Calculated properties

formula; symmetry; method; remark; formation enthalpy [eV/atom]
CGe3Ru4; R3, No. 146; PBE; doubtful: it includes the strain energy of another functional's geometry; 0.1
N4NbTa2Zr; P2/m, No. 10; LDA; doubtful: it includes the strain energy of another functional's geometry; -1.6
Sc2InAlO6; R3; WC; -; -3.0
O8Si3Sn; Cmmm, No. 65; SevenNet-0+D3(BJ) (machine-learned potential); -; -2.4
HfSi4Ti; Amm2, No. 38; PBEsol; -; -0.7
Cu2ScGaO4; P-3m1; vdW-DF-C09; -; -2.0
CS2Ti2; I4/mmm, No. 139; r2SCAN; doubtful: it includes the strain energy of another functional's geometry; -0.9
BiO2; I41/amd; WC; doubtful: it includes the strain energy of another functional's geometry; -1.0
monoclinic CoGe; -; PW91; doubtful: it includes the strain energy of another functional's geometry; -0.2
SnSi2C3; I-4m2; LDA; -; 0.2
Pt2Ti2GeSi3; Pm; PBEsol; -; -0.6
Mn3AuZn2; Cmmm; PBE; doubtful: it includes the strain energy of another functional's geometry; 0.0
Mg4SSe2Te; P3m1, No. 156; PBEsol; -; -1.1
ReSSe; R3m, No. 160; LAK; doubtful: it includes the strain energy of another functional's geometry; -0.2
TaWCo6; P-6m2; PBE; -; -0.2
B2C2CuLi; Imm2, No. 44; PBE; doubtful: it includes the strain energy of another functional's geometry; -0.1
Al4GaP5; Imm2, No. 44; MACE-MPA-0 (machine-learned potential); -; -0.6
Si4TiW2Zr; Pm, No. 6; PBE; -; -0.4
PS3Si; Pc, No. 7; rVV10; -; -0.3
N2NbTa; P-3m1, No. 164; PBE; doubtful: it includes the strain energy of another functional's geometry; -1.0
Sn3Sb4; P63/m; PBE+D3(BJ); -; 0.1
K2NbO6Ta; Fm-3m, No. 225; RPBE; -; -2.4
InN2Sc; Amm2, No. 38; PET-OMat-S (machine-learned potential); -; -0.8
Al2As5GaIn2; C2, No. 5; PBE; -; -0.4